Formula	Space group	Method	Calculated band gap [eV]
Li5Pt	P4/mmm	HSEsol	0.00
Li2CdBr4	P-42m	HSE06	4.47
Pd5Ge	C2/m	HSE06	0.00
MgTi2Mo	P4/mmm	HSE06	0.00